First-principles data

ZnAt2 (I-42d) | PET-MAD-S 1.6 (machine-learned potential) | bulk elastic modulus: 13 GPa
HfTiS4 (Imma, #74) | PET-OMAD-S (machine-learned potential) | average volume per atom: 20.3 Å^3/atom
FeBe3 (P4/mmm, #123), +1.6% [110] uniaxial strain | r2SCAN+SOC (remark: not the ground state) | DOS within ~0.4 eV of EF: 0.381 states/eV per atom | max. atomic spin moment ms: 1.636 μB | maximum absolute site-resolved orbital moment m_orb: 0.026 μB
Sc2InAl2N5 (C2/m, #12) | HISS | effective mass of electrons: 0.52 m_e
Co4Zn (I4/m, #87), at a pressure of 16 GPa | DFT-r2SCAN | average volume per atom: 10.5 Å^3/atom
Si2Ge3C (Imm2, #44), (001) biaxial strain, ε = -0.5% | MACE-MPA-0 (machine-learned potential) | average volume per atom: 17.6 Å^3/atom
GaAl2P3 (I-4m2, #119), at a pressure of 1 GPa | PBE0 | calculated band-gap energy: 2.89 eV
NiSi (Pmmn), +2.25% shear strain between [001] and [010] | DFT-r2SCAN | minimum optical phonon frequency ω_min at the Γ point (imaginary modes negative): 186.8 cm⁻¹
Sr3Li2Mg2P4 (P-3m1, #164) | OFR2 | calculated smallest valence-to-conduction band gap at the same k-point: 1.922 eV
LiZrPtIn (F-43m, #216) | DFT-r2SCAN | lattice parameter along the a axis: 6.508 angstrom | crystallographic density Dx: 9.835 g/cc | average nearest-neighbour interatomic distance: 2.818 angstrom
Ga2AlP2N (I-4m2, #119) | DFT-PBEsol | stiffness matrix element C13: 79.13 GPa | stiffness matrix element C33: 154.3 GPa | stiffness matrix element C44: 67.87 GPa | Poisson's ratio from the Hill-averaged bulk and shear moduli: 0.274 | empirically estimated Vickers hardness: 8.477 GPa | longitudinal sound speed in the polycrystalline material: 6.746 km s⁻¹
SrHfV2O8 (C2/m, #12) | DFT-r2SCAN | smallest first-neighbour distance of oxygen: 1.644 angstrom | longest O–neighbour distance in the first coordination sphere: 1.752 angstrom
Ba2Sr2InGa3Al4 (I4mm, #107) | r2SCAN+D3(BJ)+SOC (remark: doubtful: it includes the strain energy of another functional's geometry) | alloy formation enthalpy from the P4mm parent compounds BaSrGa2Al2 and BaSrIn2Al2: 5.560 meV atom⁻¹
zirconium ditelluride (ZrTe2) (Fd-3m, #227) | SCAN | average volume per atom: 32.1 Å^3/atom
ε-molybdenum trioxide, -1.5% [001] uniaxial strain | r2SCAN+rVV10 | longest O–neighbour distance in the first coordination sphere: 1.940 angstrom | strain averaged over the two transverse directions: 0.172 %
InGa2Al3Sb6 (P3m1, #156), at a pressure of 3 GPa | HSEsol | calculated band-gap energy: 0.96 eV